Relaxed structures from a DFT study of interstitial H near the interface of amorphous Al2O3 on β-Ga2O3(-201)

They can include metastable forms and reference structures, such as a clean host or a free molecule. Learned potentials proposed many of the starting structures, and made any amorphous part.

A periodic cell (Al96Ga120HO324, net moment 1 μB), relaxed in HSE06:
541
Lattice="10.9108 10.5813 0 -10.2616 10.5813 0 0 0 25.3893" pbc="T T T"
Al 0.464 9.931 0.03
Al 0.786 20.516 0.025
Ga -4.62 8.685 0.115
Ga 5.971 8.683 0.113
Ga 3.673 6.66 0.216
Ga 3.994 17.242 0.218
Ga -0.713 2.256 0.348
Ga 1.686 4.236 0.436
Ga -2.427 10.725 0.428
Ga 8.158 10.727 0.42
Ga -0.388 12.832 0.355
Ga 2.008 14.817 0.444
O 3.373 4.856 0.816
O -5.144 6.944 0.773
O 5.446 6.943 0.771
O 3.695 15.437 0.819
O -2.982 9.075 1.024
O 7.606 9.078 1.024
O 0.985 2.67 1.074
O 0.398 5.515 1.07
O -5.825 9.953 1.105
O 4.764 9.953 1.105
O 1.31 13.248 1.079
O 0.719 16.096 1.07
O -2.195 6.132 1.168
O -0.668 11.046 1.178
O 9.918 11.049 1.171
O -6.38 12.489 1.238
O 4.208 12.489 1.241
O -4.056 14.594 1.157
O 6.529 14.597 1.161
O -1.872 16.713 1.167
O 2.612 7.69 1.292
O -0.098 8.491 1.318
O -8.741 10.427 1.318
O 1.846 10.425 1.321
O -3.612 12.013 1.261
O 6.976 12.014 1.262
O 2.934 18.273 1.294
O 0.225 19.075 1.316
O -1.771 3.385 1.417
O -1.446 13.964 1.418
Ga -4.137 5.889 2.013
Ga -3.81 16.47 2.011
Ga -5.925 14.344 2.08
Ga 4.662 14.344 2.082
Ga -1.898 8.027 2.184
Ga -7.373 9.278 2.164
Ga 3.216 9.276 2.163
Ga -8.19 12.184 2.229
Ga 2.398 12.182 2.233
Ga -1.573 18.611 2.183
Ga 1.038 7.189 2.25
Ga 1.361 17.773 2.252
Ga -5.196 11.375 2.415
Ga 5.391 11.376 2.417
Ga -1.211 4.948 2.482
Ga -2.994 13.481 2.478
Ga 7.592 13.482 2.48
Ga -0.885 15.529 2.478
Ga 0.256 10.109 2.63
Ga 0.58 20.692 2.625
O 4.933 5.315 3.112
O -3.474 7.366 3.142
O 7.113 7.367 3.142
O 5.257 15.897 3.115
O 2.757 3.216 3.152
O 3.082 13.797 3.154
O -0.694 6.716 3.264
O -6.949 10.97 3.298
O 3.639 10.969 3.3
O -4.759 13.107 3.333
O 5.828 13.107 3.335
O -0.37 17.298 3.262
O -2.922 4.638 3.363
O 2.073 6.03 3.431
O -6.3 8.187 3.419
O 4.288 8.187 3.418
O 1.483 8.833 3.414
O -1.336 9.454 3.446
O 9.251 9.457 3.444
O -2.597 15.219 3.36
O 2.397 16.612 3.43
O 1.806 19.417 3.413
O 0.619 1.082 3.477
O -4.133 10.256 3.508
O 6.454 10.256 3.509
O 0.944 11.662 3.48
O -0.065 3.929 3.571
O -1.939 12.347 3.6
O 8.647 12.349 3.602
O 0.259 14.51 3.57
Ga 3.784 6.497 3.955
Ga -4.602 8.537 4.013
Ga 5.986 8.537 4.012
Ga 4.107 17.079 3.956
Ga 1.658 4.358 4.069
Ga -0.257 12.848 4.149
Ga 1.981 14.94 4.069
Ga -0.581 2.267 4.15
Ga -2.472 10.685 4.157
Ga 8.115 10.686 4.157
Ga -0.826 6.879 5.137
Ga -0.501 17.46 5.136
Ga -3.022 4.766 5.212
Ga -7.064 11.1 5.157
Ga 3.523 11.099 5.159
Ga -4.879 13.226 5.194
Ga 5.707 13.227 5.196
Ga -2.697 15.347 5.21
Ga 1.386 8.952 5.254
Ga 1.709 19.535 5.253
O -1.317 5.205 5.725
O 0.856 7.275 5.739
O -7.514 9.43 5.746
O 3.073 9.429 5.747
O -5.363 11.538 5.712
O 5.224 11.538 5.713
O -3.183 13.661 5.748
O 7.403 13.661 5.75
O -0.992 15.786 5.723
O 1.181 17.858 5.738
O 1.502 4.484 5.934
O 3.675 6.601 5.863
O -4.717 8.704 5.897
O 5.87 8.704 5.896
O 1.827 15.065 5.934
O 3.999 17.182 5.864
O -0.709 2.388 5.998
O -4.168 5.956 5.959
O -1.969 8.05 5.959
O 0.215 10.161 5.994
O -2.57 10.836 5.997
O 8.016 10.837 5.997
O -8.192 12.291 5.974
O 2.395 12.29 5.975
O -0.385 12.968 5.998
O -6.028 14.416 5.951
O 4.558 14.417 5.953
O -3.843 16.537 5.956
O -1.644 18.632 5.957
O 0.539 20.744 5.992
Ga 4.857 5.381 6.946
Ga -6.483 8.351 6.941
Ga 4.104 8.35 6.941
Ga 5.181 15.963 6.948
Ga 0.507 1.135 6.989
Ga 2.684 3.251 6.977
Ga -0.294 4.143 6.989
Ga 1.904 6.231 6.958
Ga -3.529 7.49 6.963
Ga 7.058 7.489 6.96
Ga -1.35 9.588 6.991
Ga 9.236 9.589 6.989
Ga -4.327 10.483 6.975
Ga 6.259 10.484 6.975
Ga 0.832 11.715 6.989
Ga -2.153 12.609 7.015
Ga 8.433 12.61 7.016
Ga 3.009 13.832 6.977
Ga 0.031 14.724 6.988
Ga 2.229 16.813 6.957
O 2.527 7.784 7.947
O 2.851 18.367 7.947
O 0.92 2.905 7.996
O -1.857 3.579 8.007
O 3.108 5.027 7.989
O 0.348 5.665 7.997
O -5.307 7.129 7.979
O 5.279 7.127 7.977
O -3.126 9.232 7.993
O 7.46 9.232 7.991
O -5.872 9.897 7.969
O 4.715 9.896 7.97
O -0.945 11.362 8.007
O 9.641 11.363 8.006
O -3.717 12.031 7.997
O 6.869 12.031 7.998
O 1.245 13.485 7.996
O -1.532 14.159 8.004
O 3.433 15.609 7.99
O 0.673 16.246 7.994
O -2.497 6.425 8.221
O -0.31 8.523 8.224
O -8.715 10.645 8.219
O 1.872 10.644 8.22
O -6.534 12.772 8.211
O 4.052 12.771 8.212
O -4.365 14.901 8.215
O 6.221 14.902 8.217
O -2.172 17.005 8.217
O 0.014 19.105 8.22
Ga -3.008 4.764 8.807
Ga -0.805 6.85 8.796
Ga 1.386 8.961 8.774
Ga -7.019 11.089 8.762
Ga 3.568 11.088 8.763
Ga -4.855 13.229 8.792
Ga 5.731 13.229 8.792
Ga -2.683 15.345 8.804
Ga -0.48 17.432 8.79
Ga 1.71 19.544 8.773
Ga -5.407 7.253 9.847
Ga 5.179 7.251 9.845
Ga 0.795 3.044 9.857
Ga 2.988 5.152 9.861
Ga -3.231 9.362 9.858
Ga 7.355 9.363 9.856
Ga -1.059 11.489 9.865
Ga 9.526 11.492 9.864
Ga 1.121 13.623 9.856
Ga 3.313 15.732 9.861
O 0.312 1.358 10.402
O 2.496 3.47 10.4
O 4.68 5.585 10.431
O -3.718 7.684 10.422
O 6.868 7.684 10.417
O -1.541 9.806 10.412
O 9.045 9.809 10.41
O 0.639 11.936 10.402
O 2.822 14.05 10.401
O 5.004 16.167 10.431
O -0.362 4.237 10.637
O -6.57 8.435 10.628
O 4.016 8.435 10.623
O 1.265 9.086 10.633
O -4.391 10.568 10.617
O 6.195 10.57 10.615
O -7.134 11.214 10.622
O 3.454 11.215 10.623
O -2.216 12.688 10.636
O 8.37 12.691 10.638
O -0.037 14.815 10.633
O 1.59 19.67 10.631
O -3.107 4.892 10.674
O 1.837 6.336 10.672
O -0.91 6.989 10.662
O -4.96 13.35 10.655
O 5.626 13.351 10.655
O -2.782 15.472 10.67
O 2.163 16.918 10.67
O -0.583 17.572 10.655
Ga -5.939 9.985 11.627
Ga 4.647 9.985 11.622
Ga -8.904 10.862 11.626
Ga 1.683 10.861 11.628
Ga -3.775 12.109 11.648
Ga 6.81 12.11 11.647
Ga -1.916 3.657 11.658
Ga 0.263 5.766 11.687
Ga -2.692 6.634 11.714
Ga 2.461 7.873 11.663
Ga -0.498 8.736 11.667
Ga -6.725 12.993 11.66
Ga 3.862 12.994 11.664
Ga -1.591 14.237 11.656
Ga -4.557 15.11 11.713
Ga 6.027 15.114 11.712
Ga 0.588 16.347 11.68
Ga -2.366 17.215 11.706
Ga 2.785 18.455 11.666
Ga -0.172 19.319 11.663
O 0.119 10.293 12.62
O -8.278 12.397 12.627
O 2.309 12.397 12.627
O 0.442 20.877 12.616
O -4.263 6.075 12.7
O -2.061 8.182 12.661
O -7.71 9.614 12.668
O 2.879 9.612 12.665
O -5.534 11.753 12.709
O 5.058 11.758 12.714
O -3.328 13.88 12.737
O 7.256 13.885 12.737
O -6.136 14.545 12.655
O 4.45 14.547 12.657
O -3.937 16.655 12.696
O -1.736 18.765 12.652
O -0.871 2.585 12.835
O -1.465 5.422 12.774
O 0.683 7.542 12.789
O -4.9 8.917 12.841
O 5.686 8.918 12.833
O -2.737 11.028 12.838
O 7.847 11.033 12.839
O -0.544 13.161 12.829
O -1.136 16.01 12.76
O 1.011 18.127 12.785
O 1.299 4.683 12.858
O 1.625 15.264 12.854
O 3.465 6.849 12.953
O 3.791 17.43 12.957
Ga -1.042 11.485 13.35
Ga 9.545 11.488 13.349
Ga 0.823 3.004 13.39
Ga -3.218 9.357 13.423
Ga 7.369 9.358 13.414
Ga 1.148 13.587 13.387
Ga 2.968 5.153 13.456
Ga -5.423 7.277 13.468
Ga 5.164 7.279 13.458
Ga 3.291 15.736 13.46
Al -7.795 9.735 14.437
Al 2.797 9.732 14.434
Al -5.601 11.791 14.513
Al 4.995 11.794 14.519
Al -3.363 13.952 14.542
Al 7.214 13.964 14.535
Al -1.442 5.498 14.596
Al 0.559 7.65 14.603
Al -1.115 16.093 14.582
Al 0.887 18.234 14.6
O -6.14 10.153 14.938
O 4.452 10.154 14.937
O -3.973 12.329 14.977
O 6.622 12.344 14.997
O -1.7 14.474 15.041
O -2.039 3.88 15.072
O 0.19 5.983 15.117
O -8.965 10.832 15.141
O 1.626 10.826 15.137
O 0.517 16.567 15.112
O 0.739 2.913 15.216
O 2.16 8.242 15.159
O -1.172 11.563 15.186
O 9.413 11.569 15.184
O 1.065 13.496 15.214
O -4.589 15.102 15.206
O 5.995 15.112 15.213
O 2.486 18.825 15.162
O 2.882 5.045 15.264
O -2.567 6.678 15.32
O -5.237 7.376 15.313
O 5.348 7.378 15.303
O -3.312 9.489 15.266
O 7.269 9.499 15.253
O 3.204 15.625 15.267
O -2.242 17.267 15.307
O -0.602 8.763 15.412
O -6.736 12.89 15.36
O 3.853 12.89 15.36
O -0.275 19.347 15.398
Al -4.146 6.068 15.918
Al -3.822 16.65 15.895
Al -8.408 12.296 16.009
Al 2.18 12.294 16.005
Al -2.965 11.272 16.12
Al 7.634 11.262 16.113
Al -6.199 14.479 16.103
Al 4.384 14.48 16.107
Al -0.941 2.736 16.207
Al -5.021 9.057 16.168
Al 5.57 9.058 16.162
Al -0.077 10.366 16.165
Al 10.502 10.364 16.171
Al -0.619 13.338 16.195
Al 1.367 5.163 16.447
Al -2.132 8.291 16.425
Al 8.46 8.309 16.426
Al 1.686 15.745 16.452
Al 2.339 8.317 16.962
O -2.339 12.912 16.97
Al 2.656 18.901 16.967
O 0.11 1.381 17.12
O -4.629 10.711 17.054
O 5.967 10.714 17.053
O 0.456 11.952 17.102
O 8.297 12.847 17.057
O -0.096 4.177 17.182
O 8.72 10.216 17.235
O 0.217 14.763 17.182
O 1.504 6.791 17.347
O -3.833 8.086 17.346
O 6.754 8.1 17.34
O -6.64 9.047 17.257
O 3.95 9.049 17.252
O -1.881 10.248 17.259
O 1.823 17.373 17.347
O 2.66 4.188 17.431
O -3.656 5.254 17.394
O 2.983 14.767 17.434
O -3.351 15.856 17.381
O 1.363 20.053 17.447
O 1.04 9.462 17.451
O -7.66 11.617 17.546
O 2.936 11.613 17.542
O -1.28 7.199 17.71
O -5.169 14.107 17.671
O 5.419 14.106 17.67
O -0.957 17.785 17.702
Al -6.176 10.718 17.91
Al 4.422 10.719 17.911
Al -3.298 14.008 18.068
Al 7.299 13.989 18.081
Al -9.188 11.015 18.284
Al 1.416 11.007 18.279
Al -2.376 5.944 18.362
Al -2.078 16.557 18.351
H -0.949 12.796 18.637
Al 3.811 4.12 18.731
Al 0.328 7.417 18.694
Al 4.136 14.698 18.732
Al 0.642 17.983 18.696
Al 8.117 11.123 18.818
Al -0.368 4.103 18.912
Al -2.489 11.079 18.854
Al -0.086 14.654 18.915
O -2.119 4.255 18.971
O -1.84 14.885 18.986
Al -3.965 8.253 19.119
Al 6.622 8.287 19.111
O -3.627 12.49 19.145
O 6.95 12.501 19.162
O 0.111 5.744 19.558
O 2.104 7.906 19.627
O 0.426 16.312 19.555
O 2.426 18.481 19.628
O 4.168 5.563 19.672
O -3.108 6.793 19.727
O -5.668 8.332 19.714
O 4.917 8.347 19.71
O -3.047 9.605 19.733
O 7.542 9.642 19.708
O -5.89 11.018 19.659
O 4.691 11.024 19.662
O 4.493 16.139 19.676
O -2.793 17.407 19.721
O 0.459 2.873 19.859
O -0.283 8.579 19.929
O -1.14 11.243 19.936
O 9.463 11.267 19.894
O 0.793 13.472 19.9
O 0.039 19.162 19.919
O -9.101 10.754 19.953
O 1.474 10.759 19.951
O -6.779 13.516 19.998
O 3.812 13.519 20.007
Al 3.609 7.179 20.122
Al 3.927 17.753 20.127
Al -5.04 12.643 20.268
Al 5.542 12.647 20.279
Al 1.934 3.062 20.817
Al 1.232 9.104 20.844
Al -6.175 9.708 20.791
Al 4.411 9.716 20.795
Al 2.271 13.651 20.84
Al 1.553 19.682 20.837
Al -0.064 1.27 20.904
Al -1.527 9.575 20.894
Al 9.057 9.602 20.863
Al 0.271 11.852 20.924
O -4.456 14.292 20.967
O 6.133 14.296 20.98
Al 5.027 5.294 21.341
Al 0.32 5.809 21.307
Al 5.348 15.873 21.349
Al 0.644 16.386 21.3
Al -2.604 6.48 21.4
Al -2.278 17.072 21.388
O 1.661 4.651 21.668
O 1.992 15.24 21.681
O -1.351 5.223 21.841
O -6.498 6.857 21.808
O 4.093 6.86 21.803
O -7.674 9.421 21.761
O 2.912 9.426 21.764
O -1.03 15.809 21.839
O -1.936 8.011 21.932
O 0.019 10.229 21.93
O -1.617 18.606 21.918
O 0.336 20.816 21.916
O 1.564 1.822 21.954
O 0.902 7.306 22.006
O -4.846 12.047 21.964
O 5.73 12.049 21.974
O 1.899 12.398 21.967
O 1.222 17.887 22
O -4.183 6.235 22.08
O 6.407 6.234 22.074
O -5.05 9.315 22.084
O 5.536 9.318 22.084
O -1.097 2.201 22.243
O -2.44 10.516 22.345
O 8.143 10.533 22.33
O -0.77 12.779 22.253
O 4.285 4.4 22.763
Al -5.107 7.642 22.825
Al 5.483 7.642 22.82
Al -4.104 10.639 22.751
Al 6.483 10.643 22.75
Al -4.657 13.706 22.757
Al 5.929 13.708 22.766
O 4.61 14.982 22.774
Al -1.701 3.724 22.908
Al -1.377 14.31 22.905
Al 2.645 4.754 23.166
Al -0.998 11.215 23.226
Al 9.587 11.218 23.215
Al 2.971 15.341 23.179
O -3.398 3.689 23.498
O -3.075 14.264 23.491
Al -7.486 9.405 23.551
Al 3.103 9.405 23.555
Al 1.729 1.716 23.676
Al 0.975 7.363 23.735
Al -1.963 8.292 23.677
Al 2.058 12.297 23.69
Al 1.297 17.947 23.729
Al -1.638 18.877 23.663
O -3.673 7.967 23.986
O 6.916 7.967 23.983
O 2.052 3.405 24.146
O -7.215 11.108 24.099
O 3.374 11.106 24.107
O 2.194 6.126 24.213
O -0.724 7.036 24.246
O -6.322 8.158 24.186
O 4.266 8.154 24.184
O 2.376 13.989 24.155
O 2.518 16.715 24.219
O -0.401 17.623 24.241
O 1.528 8.943 24.265
O 1.849 19.526 24.26
O 0.234 1.022 24.359
O -0.844 4.142 24.417
O -1.166 9.719 24.412
O 9.416 9.723 24.403
O 0.561 11.602 24.367
O -4.996 12.988 24.402
O 5.593 12.989 24.41
O -0.524 14.73 24.414
O -4.403 10.491 24.502
O 6.191 10.492 24.503
O -2.003 12.243 24.687
O 8.583 12.248 24.684
Al -5.78 11.546 25.145
Al 4.812 11.544 25.149
Al -3.45 13.446 25.146
Al 7.139 13.449 25.151
Al -1.004 5.653 25.303
Al -0.681 16.24 25.299
